r²SCAN predicts that HfN<sub>4</sub>YZr<sub>2</sub> (R3m) has a dip position in the reflection spectrum of 390 nm and a reflectance R(λ<sub>dip</sub>) of 5 %. r²SCAN predicts that Sr4CuGa3 (Pmm2) has a dip position in the reflection spectrum of 500 nm and a reflectance R(λ<sub>dip</sub>) of 42 %. r²SCAN predicts that LaTiN2 (P4/nmm) has a dip position in the reflection spectrum of 520 nm and a reflectance R(λ<sub>dip</sub>) of 10 %. r²SCAN predicts that CaCo2SiC (Cmcm) has a dip position in the reflection spectrum of 740 nm and a reflectance R(λ<sub>dip</sub>) of 47 %. r²SCAN gives Mn4Co3Pt (Pmmm) a dip position in the reflection spectrum of 670 nm and a reflectance R(λ<sub>dip</sub>) of 43 %. r²SCAN gives BaSn<sub>3</sub>Y (Cmcm) a dip position in the reflection spectrum of 600 nm and a reflectance R(λ<sub>dip</sub>) of 43 %. r²SCAN+rVV10 gives Ba<sub>8</sub>Bi<sub>4</sub>O<sub>3</sub> (I4/mmm) a dip position in the reflection spectrum of 420 nm and a reflectance R(λ<sub>dip</sub>) of 25 %. r²SCAN gives IrRhTi<sub>2</sub> (Cmcm) a dip position in the reflection spectrum of 520 nm and a reflectance R(λ<sub>dip</sub>) of 50 %.